Calculations on C2/c LuNbO4(010) on Fm-3m PbF2(111) with r2SCAN+rVV10 yield a work of separation of 0.964 J/m², a shortest distance across of 2.17 Å and an interface dipole of 1.43 eV.
With r2SCAN+rVV10, we obtain for Pnma ZrPtGe(101) on P-3m1 Ta2C(0001) a work of separation of 4.66 J/m², a shortest distance across of 2.57 Å and a contact potential of -0.570 eV.
Calculations on Fm-3m BaO(100) on P21/m HfSe3(001) with r2SCAN+rVV10 yield a work of separation of 0.433 J/m², a shortest distance across of 3.54 Å and an interface dipole of -1.49 eV.
With r2SCAN+rVV10, we obtain for Fm-3m Pt(111) on P6_3mc CdSe(10-10) (remark: this method failed a lab check: work of separation) a work of separation of 1.58 J/m².
Calculations on Fm-3m HgF2(111) on Fd-3m Si(111) with r2SCAN+rVV10 yield a work of separation of 2.83 J/m², a shortest distance across of 1.63 Å and an interface dipole of 2.05 eV.
With r2SCAN+rVV10, we obtain for Pnma La2TiO5(001) on P-6m2 InSe(0001) a work of separation of 0.212 J/m², a shortest distance across of 3.28 Å and an interface dipole of -0.601 eV.
With r2SCAN+rVV10, we obtain for Fm-3m Al(111) on Fm-3m ScB12(110) a work of separation of 2.52 J/m², a shortest distance across of 2.13 Å and a contact potential of -1.24 eV.
With r2SCAN+rVV10, we obtain for Pm-3m Na3OCl(110) on Pnma GeSe(001) a work of separation of 0.666 J/m², a shortest distance across of 1.78 Å and an interface dipole of -2.30 eV.
With r2SCAN+rVV10, we obtain for Ibam Ba2ZnSb2(010) on F-43m AlSb(110) a work of separation of 0.526 J/m², a shortest distance across of 2.84 Å and an interface dipole of -1.78 eV.
Calculations on P-3m1 Mg3Nb6O11(11-20) on Fd-3m Si(110) with r2SCAN+rVV10 yield a work of separation of 1.82 J/m², a shortest distance across of 1.67 Å and an interface dipole of -1.09 eV.
With r2SCAN+rVV10, we obtain for P6_222 NbSi2(0001) on P6_422 TaSi2(0001), fit 2 a work of separation of 5.29 J/m², a shortest distance across of 2.54 Å and a contact potential of -0.166 eV.
Calculations on I-43d Sc4C3(110) on Pm-3m LaAlO3(110) with r2SCAN+rVV10 yield a work of separation of 2.03 J/m², a shortest distance across of 2.07 Å and an interface dipole of -0.696 eV.
Calculations on I4/mmm RbAgO(100) on I4_1/amd YPO4(110), fit 2 with r2SCAN+rVV10 yield a work of separation of 0.730 J/m², a shortest distance across of 2.09 Å and an interface dipole of -2.43 eV.
Calculations on R-3m GeSb2Te4(0001) on C2/c SrSiO3(10-1) with r2SCAN+rVV10 yield a work of separation of 0.313 J/m², a shortest distance across of 3.03 Å and an interface dipole of 0.0966 eV.
With r2SCAN+rVV10, we obtain for Pnma SrV2O6(100) on Fm-3m ZrO2(111) a work of separation of 0.314 J/m², a shortest distance across of 2.28 Å and an interface dipole of -0.685 eV.
Calculations on R-3m NaYS2(10-14) on Cc Ga2Se3(010) with r2SCAN+rVV10 yield a work of separation of 0.638 J/m², a shortest distance across of 2.35 Å and an interface dipole of -1.17 eV.
With r2SCAN+rVV10, we obtain for P4/nmm NdOCl(001) on Cmcm Ta3N5(001) a work of separation of 0.399 J/m², a shortest distance across of 2.74 Å and an interface dipole of -0.612 eV.
With r2SCAN+rVV10, we obtain for P4/mmm MnGa(110) on P-3m1 Sm2O2S(01-11) (remark: this method failed a lab check: work of separation) a work of separation of 1.14 J/m².
With r2SCAN+rVV10, we obtain for Fm-3m K2S(110) on R-3c Cr2O3(01-12) a work of separation of 0.702 J/m², a shortest distance across of 2.46 Å and an interface dipole of -1.55 eV.
Calculations on Fm-3m Ag(100) on Pm-3m CsPbCl3(100) with r2SCAN+rVV10 (remark: this method failed a lab check: work of separation) yield a work of separation of 0.575 J/m².
Calculations on P-3m1 Cs2PtC2(10-10) on F-43m InSb(110) with r2SCAN+rVV10 yield a work of separation of 0.233 J/m², a shortest distance across of 3.82 Å and an interface dipole of -2.03 eV.
Calculations on F-43m InSb(110) on C2/m Y2Si2O7(010) with r2SCAN+rVV10 yield a work of separation of 0.503 J/m², a shortest distance across of 2.19 Å and an interface dipole of 1.74 eV.
With r2SCAN+rVV10, we obtain for P6_3/mmc WSe2(0001) on Fm-3m UN2(111) a work of separation of 0.430 J/m², a shortest distance across of 3.12 Å and an interface dipole of -0.200 eV.
With r2SCAN+rVV10, we obtain for Pm-3m ScRh3(111) on Fm-3m YH2(111) a work of separation of 2.65 J/m², a shortest distance across of 1.70 Å and a contact potential of 1.38 eV.
Calculations on Fm-3m RbH(100) on I-42d CdSnP2(100) with r2SCAN+rVV10 yield a work of separation of 0.672 J/m², a shortest distance across of 1.42 Å and an interface dipole of -2.97 eV.
With r2SCAN+rVV10, we obtain for P6_3/mmc MoTe2(0001) on F-43m GaSb(110) a work of separation of 0.238 J/m², a shortest distance across of 3.74 Å and an interface dipole of 0.00920 eV.
Calculations on P4/mmm TaRu(101) on P4_2/mnm MgSb2O6(100) with r2SCAN+rVV10 (remark: this method failed a lab check: work of separation) yield a work of separation of 3.99 J/m².
Calculations on R-3m Ba3P2O8(0001) on P6_3/mmc WSe2(0001) with r2SCAN+rVV10 yield a work of separation of 0.319 J/m², a shortest distance across of 3.61 Å and an interface dipole of -0.410 eV.
With r2SCAN+rVV10, we obtain for P6_3/mmc Mg(10-11) on R-3m CuCrO2(1-102) (remark: this method failed a lab check: work of separation) a work of separation of 1.45 J/m².
Calculations on Fm-3m KI(110) on Ia-3 Sc2O3(110) with r2SCAN+rVV10 yield a work of separation of 0.482 J/m², a shortest distance across of 2.58 Å and an interface dipole of 0.00338 eV.
With r2SCAN+rVV10, we obtain for P4_2/mnm MgF2(101) on P4_2/mnm SnO2(100), fit 3 a work of separation of 1.46 J/m², a shortest distance across of 1.99 Å and an interface dipole of -1.14 eV.
With r2SCAN+rVV10, we obtain for P6_3/mmc MoS2(0001) on Fm-3m PbTe(100) a work of separation of 0.355 J/m², a shortest distance across of 3.55 Å and an interface dipole of 0.197 eV.